| Crystal | Symmetry | System | Theory | Result |
|---|---|---|---|---|
| Ni8CrGe7Te8O48 | P312, no. 149 | - | r2SCAN+U | theoretical density 6.14 g cm⁻³; signed distance to the hull of all other phases (positive above) 26 meV atom⁻¹ |
| Fe2CoRu | Fm-3m, no. 225 | - | r2SCAN meta-GGA | theoretical density 9.09 g cm⁻³; signed distance to the hull of all other phases (positive above) 55 meV atom⁻¹; cohesive energy Ec 5.15 eV atom⁻¹; DOS at the Fermi level 0.14 per eV per atom |
| Sc5Zr3N8 | R-3m, no. 166 | - | r2SCAN+rVV10 | theoretical density 5.49 g cm⁻³; signed distance to the hull of all other phases (positive above) 3 meV atom⁻¹; cohesive energy Ec 7.05 eV atom⁻¹; DOS at the Fermi level 0.21 per eV per atom |
| Ta6Ni9Pt2CuCd2 | P4mm, no. 99 | - | r2SCAN meta-GGA | theoretical density 13.33 g cm⁻³; signed distance to the hull of all other phases (positive above) 46 meV atom⁻¹; cohesive energy Ec 5.66 eV atom⁻¹; DOS at the Fermi level 0.41 per eV per atom |
| CaLuHfN3 | P3112, no. 151 | - | r2SCAN meta-GGA | theoretical density 9.23 g cm⁻³; signed distance to the hull of all other phases (positive above) 51 meV atom⁻¹; cohesive energy Ec 6.37 eV atom⁻¹ |
| Zr3O3N2 | Cmcm, no. 63 | - | r2SCAN meta-GGA | theoretical density 5.06 g cm⁻³; signed distance to the hull of all other phases (positive above) 7 meV atom⁻¹; cohesive energy Ec 7.30 eV atom⁻¹ |
| HgZn2Te3 | Cc, no. 9 | - | r2SCAN+rVV10 | theoretical density 6.57 g cm⁻³; signed distance to the hull of all other phases (positive above) 4 meV atom⁻¹; cohesive energy Ec 2.34 eV atom⁻¹ |
| RbCuHfS3 | Cmcm | - | r2SCAN meta-GGA | theoretical density 5.23 g cm⁻³; signed distance to the hull of all other phases (positive above) -97 meV atom⁻¹; cohesive energy Ec 4.79 eV atom⁻¹ |
| Tl2YSb4O12Cl | Cm | - | r2SCAN+rVV10 | theoretical density 7.11 g cm⁻³; signed distance to the hull of all other phases (positive above) 91 meV atom⁻¹; cohesive energy Ec 4.52 eV atom⁻¹ |
| Zr3AsSe | Pnma, no. 62 | spin-restricted | r2SCAN meta-GGA | theoretical density 7.06 g cm⁻³; cohesive energy Ec 5.66 eV atom⁻¹; DOS at the Fermi level 0.596 per eV per atom |
| Ti2HgO | R-3m, no. 166 | - | r2SCAN meta-GGA | theoretical density 9.15 g cm⁻³; cohesive energy Ec 4.55 eV atom⁻¹; DOS at the Fermi level 0.403 per eV per atom |
| CaY4AgAlBi | P21/m | - | r2SCAN meta-GGA | theoretical density 5.32 g cm⁻³; signed distance to the hull of all other phases (positive above) 65 meV atom⁻¹; cohesive energy Ec 3.89 eV atom⁻¹; DOS at the Fermi level 0.67 per eV per atom |
| Mg2Sc2O5 | Pbam | - | r2SCAN meta-GGA | theoretical density 3.89 g cm⁻³; signed distance to the hull of all other phases (positive above) 119 meV atom⁻¹; cohesive energy Ec 6.20 eV atom⁻¹ |
| TiTaAuN | R-3m, no. 166 | - | r2SCAN meta-GGA | theoretical density 13.09 g cm⁻³; signed distance to the hull of all other phases (positive above) 63 meV atom⁻¹; cohesive energy Ec 6.21 eV atom⁻¹; DOS at the Fermi level 0.68 per eV per atom |
| Li6Ca3MgP2N8 | P1, no. 1 | - | r2SCAN meta-GGA | theoretical density 2.69 g cm⁻³; signed distance to the hull of all other phases (positive above) 18 meV atom⁻¹; cohesive energy Ec 4.14 eV atom⁻¹ |
| Sr2Zr3N5 | P21/m | - | DFT (PBEsol) | theoretical density 6.27 g cm⁻³; signed distance to the hull of all other phases (positive above) 27 meV atom⁻¹; DOS at the Fermi level 0.17 per eV per atom |